DFT results

When the (110) facet of Na$_3$BrI$_2$ in I4/mmm, tetragonal (slab thickness = 12.6 Å) is calculated with DFT-r2SCAN, the ionization potential is 6.4 eV.
When the (11$\bar{2}$0) facet of AgBr$_3$ in R$\bar{3}$m, rhombohedral (slab thickness = 8.4 Å) is calculated with DFT-PBEsol, the ionization potential is 6.3 eV.
When the (11-20) surface of Na3LaCl6 in R-3 (10.5 Å film) is calculated with PBEsol+D3(BJ), the ionization potential is 6.6 eV.
We ran vdW-DF-cx on the (11$\bar{2}$0) facet of Rb$_2$NaRhBr$_6$ in P$\bar{3}$m1, trigonal (slab thickness = 11.0 Å) and found that its ionization potential is 5.4 eV.
When the (010) facet of SnTiO$_3$ in P2$_1$/m, monoclinic (slab thickness = 7.5 Å) is calculated with DFT-HSE06, the ionization potential is 6.4 eV.
We ran optB88-vdW on the (110) facet of SrPdTe in I4$_1$md, tetragonal (slab thickness = 18.8 Å) and found that its ionization potential is 3.8 eV.
When the (010) facet of Rb$_2$AgNbS$_4$ in Fddd, orthorhombic (slab thickness = 16.9 Å) is calculated with DFT-PBEsol, the ionization potential is 4.9 eV.
We ran DFT-r2SCAN on the (010) facet of K$_2$ThAu$_2$Te$_4$ in C2/m, monoclinic (slab thickness = 9.1 Å) and found that its ionization potential is 4.4 eV.
When an atomically thin sheet of PH$_4$I in P4/nmm, tetragonal (2 monolayers) is calculated with vdW-DF-C09, the ionization potential is 6.6 eV.
When the (110) surface of HfTiTe4 in Imma (5.5 Å film) is calculated with WC, the ionization potential is 5.0 eV.
When the (110) facet of Pb$_4$SnS$_5$ in I4/m, tetragonal (slab thickness = 6.6 Å) is calculated with DFT-r2SCAN, the ionization potential is 4.2 eV.
When the (110) facet of ordered MgS$_{0.5}$Se$_{0.5}$ in I$\bar{4}$2d, tetragonal (slab thickness = 8.2 Å) is calculated with DFT-r2SCAN, the ionization potential is 6.5 eV.